Task: estimate the r2SCAN + T-matrix and Boltzmann transport result for Y on C's site in 4H-SiC in P63mc (4H polytype, quasi-cubic (k) C site, charge +2, 1 unpaired electron, Y relaxed off the site, no free-carrier scattering, 1e20 defects/cm³) (remark: this method missed its lab check on dopants that give free carriers; the defect's scattering is probably a little low; leaves out scattering by the defect's spin or reorientation).
Answer: mean defect-induced phonon scattering rate at 2 THz 2.6 ns⁻¹, mean defect-induced phonon scattering rate at 3 THz 240 ns⁻¹, mean defect-induced phonon scattering rate at 4 THz 160 ns⁻¹, mean defect-induced phonon scattering rate at 6 THz 190 ns⁻¹, mean defect-induced phonon scattering rate at 8 THz 240 ns⁻¹ and mean defect-induced phonon scattering rate at 12 THz 240 ns⁻¹

Task: estimate the HSE06 (partly with r2SCAN force constants) + T-matrix and Boltzmann transport result for a zinc interstitial defect (Zn<sub>i</sub>) in wurtzite gallium(III) nitride (charge +2, no free-carrier scattering, 1e20 defects/cm³) (remark: the same calculation in r2SCAN missed its lab check on dopants that give free carriers; the defect's scattering is probably a little low).
Answer: mean defect-induced phonon scattering rate at 1 THz 0.12 ns⁻¹, mean defect-induced phonon scattering rate at 1.5 THz 0.75 ns⁻¹, mean defect-induced phonon scattering rate at 2 THz 3.4 ns⁻¹, mean defect-induced phonon scattering rate at 3 THz 84 ns⁻¹, mean defect-induced phonon scattering rate at 4 THz 110 ns⁻¹ and mean defect-induced phonon scattering rate at 6 THz 110 ns⁻¹

Q: What does HSE06 (partly with r2SCAN force constants) + T-matrix and Boltzmann transport give for a substitutional tellurium dopant (Te<sub>Si</sub>) in diamond cubic elemental silicon in Fd-3m (charge +1, 1 unpaired electron, no free-carrier scattering, 1e20 defects/cm³) (remark: the same calculation in r2SCAN missed its lab check on dopants that give free carriers; leaves out scattering by the defect's spin or reorientation; from a small supercell, whose images affect the defect strongly)?
A: The mean defect-induced phonon scattering rate at 1 THz is 0.63 ns⁻¹, the mean defect-induced phonon scattering rate at 1.5 THz is 5.2 ns⁻¹, the mean defect-induced phonon scattering rate at 2 THz is 55 ns⁻¹, the mean defect-induced phonon scattering rate at 3 THz is 130 ns⁻¹, the mean defect-induced phonon scattering rate at 4 THz is 110 ns⁻¹ and the mean defect-induced phonon scattering rate at 6 THz is 110 ns⁻¹.

Task: estimate the HSE06 (partly with r2SCAN force constants) + T-matrix and Boltzmann transport result for N on C's site in C in Fd-3m (charge -1, no free-carrier scattering, 1e20 defects/cm³) (remark: the same calculation in r2SCAN missed its lab check on dopants that give free carriers; from a small supercell, whose images affect the defect strongly).
Answer: mean defect-induced phonon scattering rate at 4 THz 0.21 ns⁻¹, mean defect-induced phonon scattering rate at 6 THz 1.2 ns⁻¹, mean defect-induced phonon scattering rate at 8 THz 4.8 ns⁻¹, mean defect-induced phonon scattering rate at 12 THz 50 ns⁻¹, mean defect-induced phonon scattering rate at 16 THz 130 ns⁻¹ and mean defect-induced phonon scattering rate at 24 THz 68 ns⁻¹

Q: What does PBEsol (partly with r2SCAN force constants) + T-matrix and Boltzmann transport give for an arsenic-for-zinc substitution (As<sub>Zn</sub>) in rhombohedral IGZO in R3m (ordered model, charge +1, no free-carrier scattering, 1e20 defects/cm³) (remark: the same calculation in r2SCAN missed its lab check on dopants that give free carriers; the defect's scattering is probably a little low; the real, disordered material conducts heat much less well; rough, as it relaxed to another structure than r2SCAN's; that move may be an artifact of one k-point)?
A: The mean defect-induced phonon scattering rate at 0.5 THz is 0.21 ns⁻¹, the mean defect-induced phonon scattering rate at 1 THz is 5.5 ns⁻¹, the mean defect-induced phonon scattering rate at 1.5 THz is 120 ns⁻¹, the mean defect-induced phonon scattering rate at 2 THz is 160 ns⁻¹, the mean defect-induced phonon scattering rate at 3 THz is 66 ns⁻¹ and the mean defect-induced phonon scattering rate at 4 THz is 55 ns⁻¹.

Task: estimate the r2SCAN + T-matrix and Boltzmann transport result for an arsenic-for-gallium substitution (As<sub>Ga</sub>) in β-gallia in C2/m (octahedral Ga site, neutral, 1e20 defects/cm³) (remark: this method missed its lab check).
Answer: mean defect-induced phonon scattering rate at 1.5 THz 0.87 ns⁻¹, mean defect-induced phonon scattering rate at 2 THz 4.3 ns⁻¹, mean defect-induced phonon scattering rate at 3 THz 40 ns⁻¹, mean defect-induced phonon scattering rate at 4 THz 58 ns⁻¹ and mean defect-induced phonon scattering rate at 6 THz 54 ns⁻¹

Task: estimate the r2SCAN + T-matrix and Boltzmann transport result for a manganese-for-silicon substitution (Mn<sub>Si</sub>) in β-trisilicon tetranitride (charge -2, 5 unpaired electrons, no free-carrier scattering, 1e20 defects/cm³) (remark: this method missed its lab check on dopants that give free carriers; the defect's scattering is probably a little low; leaves out scattering by the defect's spin or reorientation; this method makes the pure crystal's conductivity far too high).
Answer: mean defect-induced phonon scattering rate at 2 THz 1.9 ns⁻¹, mean defect-induced phonon scattering rate at 3 THz 37 ns⁻¹, mean defect-induced phonon scattering rate at 4 THz 180 ns⁻¹, mean defect-induced phonon scattering rate at 6 THz 190 ns⁻¹, mean defect-induced phonon scattering rate at 8 THz 190 ns⁻¹ and mean defect-induced phonon scattering rate at 12 THz 150 ns⁻¹

Q: What does PBEsol (partly with r2SCAN force constants) + T-matrix and Boltzmann transport give for a tungsten interstitial defect (W<sub>i</sub>) in wurtzite aluminium nitride (neutral, 1e20 defects/cm³) (remark: the same calculation in r2SCAN missed its lab check; from a small supercell, whose images affect the defect strongly)?
A: The mean defect-induced phonon scattering rate at 2 THz is 8.9 ns⁻¹, the mean defect-induced phonon scattering rate at 3 THz is 72 ns⁻¹, the mean defect-induced phonon scattering rate at 4 THz is 270 ns⁻¹, the mean defect-induced phonon scattering rate at 6 THz is 250 ns⁻¹, the mean defect-induced phonon scattering rate at 8 THz is 210 ns⁻¹ and the mean defect-induced phonon scattering rate at 12 THz is 250 ns⁻¹.

Q: What does HSE06 (partly with r2SCAN force constants) + T-matrix and Boltzmann transport give for a molybdenum-for-indium substitution (Mo<sub>In</sub>) in zinc-blende indium(III) phosphide in F-43m (charge +1, 2 unpaired electrons, no free-carrier scattering, 1e20 defects/cm³) (remark: the same calculation in r2SCAN missed its lab check on dopants that give free carriers; the defect's scattering is probably a little low; leaves out scattering by the defect's spin or reorientation)?
A: The mean defect-induced phonon scattering rate at 0.5 THz is 0.012 ns⁻¹, the mean defect-induced phonon scattering rate at 1 THz is 0.37 ns⁻¹, the mean defect-induced phonon scattering rate at 1.5 THz is 4.2 ns⁻¹, the mean defect-induced phonon scattering rate at 2 THz is 22 ns⁻¹ and the mean defect-induced phonon scattering rate at 3 THz is 36 ns⁻¹.

Q: What does HSE06 (partly with r2SCAN force constants) + T-matrix and Boltzmann transport give for a tungsten-for-gallium substitution (W<sub>Ga</sub>) in zinc-blende gallium(III) phosphide (charge +1, 2 unpaired electrons, no free-carrier scattering, 1e20 defects/cm³) (remark: the same calculation in r2SCAN missed its lab check on dopants that give free carriers; the defect's scattering is probably a little low; leaves out scattering by the defect's spin or reorientation; from a small supercell, whose images affect the defect strongly)?
A: The mean defect-induced phonon scattering rate at 0.5 THz is 0.029 ns⁻¹, the mean defect-induced phonon scattering rate at 1 THz is 0.58 ns⁻¹, the mean defect-induced phonon scattering rate at 1.5 THz is 4.7 ns⁻¹, the mean defect-induced phonon scattering rate at 2 THz is 42 ns⁻¹ and the mean defect-induced phonon scattering rate at 3 THz is 63 ns⁻¹.

Task: estimate the r2SCAN + T-matrix and Boltzmann transport result for a carbon-for-arsenic substitution (C<sub>As</sub>) in zinc-blende aluminium arsenide (charge -1, no free-carrier scattering, 1e20 defects/cm³) (remark: this method missed its lab check on dopants that give free carriers; the defect's scattering is probably a little low).
Answer: mean defect-induced phonon scattering rate at 0.5 THz 0.014 ns⁻¹, mean defect-induced phonon scattering rate at 1 THz 0.27 ns⁻¹, mean defect-induced phonon scattering rate at 1.5 THz 1.7 ns⁻¹, mean defect-induced phonon scattering rate at 2 THz 6.7 ns⁻¹, mean defect-induced phonon scattering rate at 3 THz 51 ns⁻¹ and mean defect-induced phonon scattering rate at 4 THz 110 ns⁻¹

Q: What does PBEsol (partly with r2SCAN force constants) + T-matrix and Boltzmann transport give for a hydrogen-for-oxygen substitution (H<sub>O</sub>) in wurtzite beryllia in P6<sub>3</sub>mc (charge +1, no free-carrier scattering, 1e20 defects/cm³) (remark: the same calculation in r2SCAN missed its lab check on dopants that give free carriers; the defect's scattering is probably a little low)?
A: The mean defect-induced phonon scattering rate at 3 THz is 0.74 ns⁻¹, the mean defect-induced phonon scattering rate at 4 THz is 2.7 ns⁻¹, the mean defect-induced phonon scattering rate at 6 THz is 51 ns⁻¹, the mean defect-induced phonon scattering rate at 8 THz is 79 ns⁻¹, the mean defect-induced phonon scattering rate at 12 THz is 90 ns⁻¹ and the mean defect-induced phonon scattering rate at 16 THz is 100 ns⁻¹.

Task: estimate the r2SCAN + T-matrix and Boltzmann transport result for a niobium-for-germanium substitution (Nb<sub>Ge</sub>) in zinc-blende GeSi (ordered model, charge +1, Nb relaxed off the site, no free-carrier scattering, 1e20 defects/cm³) (remark: this method missed its lab check on dopants that give free carriers; the real, disordered material conducts heat much less well).
Answer: mean defect-induced phonon scattering rate at 0.5 THz 0.035 ns⁻¹, mean defect-induced phonon scattering rate at 1 THz 0.61 ns⁻¹, mean defect-induced phonon scattering rate at 1.5 THz 4.0 ns⁻¹, mean defect-induced phonon scattering rate at 2 THz 23 ns⁻¹, mean defect-induced phonon scattering rate at 3 THz 83 ns⁻¹ and mean defect-induced phonon scattering rate at 4 THz 69 ns⁻¹

Q: What does HSE06 (partly with r2SCAN force constants) + T-matrix and Boltzmann transport give for a silicon interstitial defect (Si<sub>i</sub>) in zinc-blende gallium(III) arsenide (charge +2, no free-carrier scattering, 1e20 defects/cm³) (remark: the same calculation in r2SCAN missed its lab check on dopants that give free carriers; the defect's scattering is probably a little low; from a small supercell, whose images affect the defect strongly)?
A: The mean defect-induced phonon scattering rate at 0.5 THz is 0.0082 ns⁻¹, the mean defect-induced phonon scattering rate at 1 THz is 0.18 ns⁻¹, the mean defect-induced phonon scattering rate at 1.5 THz is 2.2 ns⁻¹, the mean defect-induced phonon scattering rate at 2 THz is 29 ns⁻¹, the mean defect-induced phonon scattering rate at 3 THz is 74 ns⁻¹ and the mean defect-induced phonon scattering rate at 4 THz is 270 ns⁻¹.

Task: estimate the r2SCAN + T-matrix and Boltzmann transport result for an arsenic interstitial defect (As<sub>i</sub>) in zinc-blende boron nitride (charge -1, no free-carrier scattering, 1e20 defects/cm³) (remark: this method missed its lab check on dopants that give free carriers; the defect's scattering is probably a little low).
Answer: mean defect-induced phonon scattering rate at 3 THz 1.2 ns⁻¹, mean defect-induced phonon scattering rate at 4 THz 4.6 ns⁻¹, mean defect-induced phonon scattering rate at 6 THz 52 ns⁻¹, mean defect-induced phonon scattering rate at 8 THz 500 ns⁻¹, mean defect-induced phonon scattering rate at 12 THz 220 ns⁻¹ and mean defect-induced phonon scattering rate at 16 THz 200 ns⁻¹